{"formula": "ordered InP₀.₈As₀.₂", "sg": "#166", "xc": "PET-MAD-S 1.6 (machine-learned potential)", "formation energy per atom [eV atom⁻¹]": -0.11}
{"formula": "ordered Hf₀.₅Ti₀.₅SiO₄", "sg": "#71", "xc": "MACE-MPA-0 (machine-learned potential)", "formation energy per atom [eV atom⁻¹]": -3.01}